We ran PBEsol on HSE06 geometries on interstitial C (charge +2; 6.8 Å into the 4H-SiC from the interface at the Si face (0001) of 4H-SiC; nearest its centre are C at 0.0 Å, C at 1.3 Å and Si at 1.9 Å) in a stack of SiO₂/4H-SiC (polar faces) (remark: atoms' shifts narrowly missed their lab check; one small model of the interface) and found that its initial-state C 1s binding-energy shift caused by the defect (one atom 1.3 Å from the defect's centre) is 2.54 eV, its initial-state Si 2p binding-energy shift caused by the defect (one atom 1.9 Å from the defect's centre, the lower in value of 2 sorts there) is 1.09 eV, its initial-state Si 2p binding-energy shift caused by the defect (one atom 1.9 Å from the defect's centre, the higher in value of 2 sorts there) is 1.29 eV, its initial-state Si 2p binding-energy shift caused by the defect (mean over 2 atoms 2.6 Å from the defect's centre) is 1.18 eV, its initial-state C 1s binding-energy shift caused by the defect (mean over 2 atoms 2.7 Å from the defect's centre) is 0.81 eV and its initial-state C 1s binding-energy shift caused by the defect (mean over 2 atoms 2.8 Å from the defect's centre) is 0.92 eV.